compound & case & method & remark & O 1s core ionization energy (relative to the vacuum level of the surface with no adsorbate, calibrated using one experimental peak) [eV] & O 1s relative binding energy (substrate line set to zero) [eV] & O 1s XPS shift due to final-state effects, measured from the substrate's own peak [eV] \\
\hline
amorphous SiO$_2$ surface at a coverage of 4.1 Si-CH$_3$ groups per nm² & O atom (in O2; bonded to O, and to C of the surface) of reacted O2 (turned into CH3O2 (with CH3 from the slab, on Si)), at a coverage of 0.69/nm² & r2SCAN ΔSCF on r2SCAN+rVV10 geometries & its lab check passed, but had no case like this; one small patch, and a learned potential made the glass; other products may be lower; less sure, as electrons probably drifted into a level that the hole pulls down & 539.24 & 1.90 & -0.02 \\